Computed values

With HSE06 on r²SCAN geometries, we obtain for MgZnO2 (Pmc21) with Nb on 6.25% of the Zn sites (1.3×10²¹ cm⁻³) (ordered alloy, periodic array of neutral dopants, at the undoped r2SCAN lattice, no spin-orbit coupling) (remark: not checked against measurements) a calculated mean energy of the majority-spin Nb d level in the gap (above the valence band edge) of 3.29 eV, a calculated bottom of the majority-spin Nb d level in the gap (above the valence band edge) of 3.28 eV, a calculated top of the majority-spin Nb d level in the gap (above the valence band edge) of 3.31 eV, a filling of the majority-spin Nb d level in the gap of 100 % and a share on Nb of the majority-spin Nb d level in the gap of 81 %.